First-principles data

Sn3Si2C [Cm] by MS2 => electronic density of states near the Fermi level (within about 0.4 eV) 0.404 states/eV per atom
MgZnTe2, (110)-oriented slab, about 11 Å thick, with S for the outermost Te by HSE06 => E_vac − E_VBM 5.94 eV
α-cristobalite GeO2 [P41212], Sb substituting for Ge, 1 in 8 by PBEsol => energy of substitution 2.37 eV
FeRu2Ir8 [Cm] by HSE06 (remark: not the ground state; doubtful: it includes the strain energy of another functional's geometry) => ΔHf -0.06 eV atom⁻¹
(010) In2MnNiO6 surface [P21/c], 10.6 Å film by PBEsol+U => calculated bandgap energy 1.18 eV
(110) Ti2Ag3 surface [P4/nmm], 4.7 Å film by HSE06 (remark: doubtful: it includes the strain energy of another functional's geometry) => specific surface energy 1.18 J/m2
(11-20) Cr2WMoN4 surface [P-6m2], 4.2 Å film by HSE06 => electronic density of states near the Fermi level (within about 0.2 eV) 0.333 states/eV per atom
Y4BiP3S4 [I-42m] by SG4 => ΔHf -1.52 eV atom⁻¹